Simulation summary

At the PBE+D3(BJ) level, Al1 As2 B3 P2 (space group Pmm2) shows a formation energy of 0.42 eV per atom.
According to DFT-PBEsol, Sr3VMnO8 (space group R3m) (+1% biaxial strain in the (0001) plane) has a net magnetization of 0.15 Bohr magnetons per atom.
At the MACE-MPA-0 (machine-learned potential) level, As1 Ga6 P5 (space group Pmm2) (+0.8% equibiaxial strain in (100)) shows a volume per atom of 21.5 Å³ per atom.
According to DFT (r2SCAN), LiMnGeO4 (space group P21/m) has a maximum spin magnetic moment on a single atom of 3.750 μB.